Simulation summary

According to r2SCAN+D3(BJ), C5FeO5 in C2/c (at 3 GPa) (remark: doubtful) has a distance from oxygen to the closest atom in its first coordination shell of 1.138 angstrom.
According to r2SCAN, H2V2O5 in C2/m has a distance from oxygen to the closest atom in its first coordination shell of 1.013 angstrom and a maximum first-shell bond length around oxygen of 1.767 angstrom.
At the r2SCAN+D3(BJ) level, C6N6O3 in P2_1 shows a distance from oxygen to the closest atom in its first coordination shell of 1.191 angstrom and a maximum first-shell bond length around oxygen of 1.383 angstrom.
At the r2SCAN level, ScVTa2O8 in P2 shows a distance from oxygen to the closest atom in its first coordination shell of 1.889 angstrom and a maximum first-shell bond length around oxygen of 2.139 angstrom.
At the r2SCAN level, thortveitite-type Mg2As2O7 in C2/m shows a distance from oxygen to the closest atom in its first coordination shell of 1.681 angstrom and a maximum first-shell bond length around oxygen of 1.714 angstrom.
According to r2SCAN, Al2Ti2O7 in C2/c has a distance from oxygen to the closest atom in its first coordination shell of 1.755 angstrom and a maximum first-shell bond length around oxygen of 1.972 angstrom.
According to HSE06, double perovskite NaLa2TaO6 has a distance from oxygen to the closest atom in its first coordination shell of 1.978 angstrom and a maximum first-shell bond length around oxygen of 2.000 angstrom.
At the r2SCAN level, Tl2BiO5 in C2/c shows a distance from oxygen to the closest atom in its first coordination shell of 2.167 angstrom and a maximum first-shell bond length around oxygen of 2.591 angstrom.
At the r2SCAN+D3(BJ) level, C22H14N2O2S in C2/c shows a distance from oxygen to the closest atom in its first coordination shell of 1.434 angstrom and a maximum first-shell bond length around oxygen of 1.434 angstrom.
According to r2SCAN, Cs4PtO4 in C2/m has a distance from oxygen to the closest atom in its first coordination shell of 1.947 angstrom and a maximum first-shell bond length around oxygen of 1.947 angstrom.
At the HSE06 level, wolframite-type indium tantalate shows a distance from oxygen to the closest atom in its first coordination shell of 1.890 angstrom and a maximum first-shell bond length around oxygen of 2.131 angstrom.
According to HSE06+D3, C6Br4O6Ru2 in C2/m has a distance from oxygen to the closest atom in its first coordination shell of 1.136 angstrom and a maximum first-shell bond length around oxygen of 1.138 angstrom.
At the r2SCAN+D3(BJ) level, β-V2O5 in P21/m shows a distance from oxygen to the closest atom in its first coordination shell of 1.575 angstrom and a maximum first-shell bond length around oxygen of 1.873 angstrom.
At the r2SCAN+D3(BJ) level, C18H10Br2N2O4 in P21/c (at 0.5 GPa) (remark: doubtful: the cell's symmetry or starting geometry may have kept it from a lower structure) shows a distance from oxygen to the closest atom in its first coordination shell of 1.234 angstrom and a maximum first-shell bond length around oxygen of 1.255 angstrom.